First-principles data

Q: What does DFT (r2SCAN) give for HgZrO3 (space group R-3c)?
A: The K_0 is 181 GPa.

Q: What does r²SCAN+rVV10 give for TlInSiF6 (space group P3m1)?
A: The K_0 is 33 GPa.

Q: What does r²SCAN+rVV10 give for NaLiZnBr4 (space group I-4)?
A: The K_0 is 15 GPa.

Q: What does DFT (r2SCAN) give for Ni7Ga5 (space group Immm)?
A: The K_0 is 181 GPa.

Q: What does DFT (r2SCAN) give for ZrCuGe (space group Pnma)?
A: The K_0 is 146 GPa.

Q: What does DFT (r2SCAN) give for Yb3Ag11 (space group Amm2)?
A: The K_0 is 68 GPa.

Task: estimate the DFT (r2SCAN) result for Na2BaSrH6 (space group R3).
Answer: K_0 20 GPa

Q: What does r²SCAN+rVV10 give for K2NiSe2 (space group Immm)?
A: The K_0 is 36 GPa.

Q: What does DFT (r2SCAN) give for Ru2InGa3 (space group C2)?
A: The K_0 is 161 GPa.

Q: What does r²SCAN+rVV10 give for Ba2OI2 (space group Ibam)?
A: The K_0 is 28 GPa.

Task: estimate the r²SCAN+rVV10 result for Ba2(BH4)Br3 (space group R3m).
Answer: K_0 29 GPa

Task: estimate the r²SCAN+rVV10 result for BeICl (space group Cmmm).
Answer: K_0 13 GPa

Q: What does r²SCAN+rVV10 give for CsInSiS4 (space group C2)?
A: The K_0 is 8 GPa.

Q: What does DFT (r2SCAN) give for Co4BeGaSi2 (space group P4/mmm)?
A: The K_0 is 226 GPa.

Q: What does DFT (r2SCAN) give for lutetium tetraboride (space group P4/mbm)?
A: The K_0 is 187 GPa.

Q: What does r²SCAN+rVV10 give for BaI2·H2O (space group Pnma)?
A: The K_0 is 24 GPa.